Calculated properties

[MACE-MPA-0 (machine-learned potential)] Cd₅STeSe₃ in Cm (remark: doubtful: the cell and its end members may not have kept one structure): mixing energy relative to Cd₅SSe₄ and Cd₅STe₄ in the I4/m structure = 9.607 meV atom⁻¹